Q: What does DFT-HSE06 give for V2CrMn3 (space group R-3m)?
A: The lowest optical-branch frequency at the BZ center (negative for an imaginary mode) is 165.6 cm^-1.

Q: What does rVV10 give for TaWSSe3 (space group #164)?
A: The lowest optical-branch frequency at the BZ center (negative for an imaginary mode) is 12.60 cm^-1.